Task: estimate the HSE06 result for a Vac_In-O_P pair in InP (charge -1, spin 1/2, about Cs symmetry, nucleus: In with 4 P at 2.53 to 2.60 Å, 6.36 Å from the atom with the most spin, mean of 2 alike) (remark: the isotropic part lacks core polarization).
Answer: A_iso(¹¹⁵In) 34.2 MHz and ¹¹⁵In anisotropic HF coupling A_aniso (A∥ = A_iso + 2A_aniso) 3.86 MHz